First-principles data

compound & symmetry & system & theory & calculated bandgap energy [eV] & expt. \\
\hline
InCuOS & R-3m & - & HSE06 hybrid DFT & 0.00 & - \\
ZrNiP & P-6m2 & - & PBEsol+DMFT & 0.00 & - \\
Sr4AsSbBr2 & P2/m & - & HSE06 hybrid DFT & 1.67 & - \\
ZnGaSbS & Cm & - & M08-SO & 2.03 & - \\
ScAl5N6 & P31m & - & LAK & 4.65 & - \\
Ba2LaNbO6 & R-3 & +1.6% biaxial strain in the (0001) plane, other dimensions held & WC & 3.14 & - \\
YPt2Pd & Cmmm & - & BEEF-vdW & 0.00 & - \\
Au2HgSiS2Se2 & C2 & - & HSE06 hybrid DFT & 2.74 & - \\
ScAg2Si2 & I4/mmm & - & WC & 0.00 & - \\
trigonal LiNbO3 & - & - & GW (G₀W₀@HSE06) & 5.69 & band gap = 4.0 eV (trigonal) \\
NiAu4Cd & P4/mmm & - & HSE06 hybrid DFT & 0.00 & - \\
Sr2Y & R-3m & - & HISS & 0.00 & - \\
ordered Mg0.5Cd0.5Mn2Te3 & P3m1 & cell parameters taken from MgCdZn4Te6 & PBEsol+DMFT & 1.76 & - \\
rhombohedral WS2 & - & under uniaxial strain of +0.5% in the [11-20] direction & DFT-LDA & 0.95 & unstrained WS2 (3R, R3m): optical gap = 2.07 eV \\
NbSbP2O10 & P4mm & under biaxial strain of -1.6% in the (001) plane & DFT-LDA & 1.64 & - \\
YSc2InN4 & R3m & - & CAM-B3LYP & 4.98 & - \\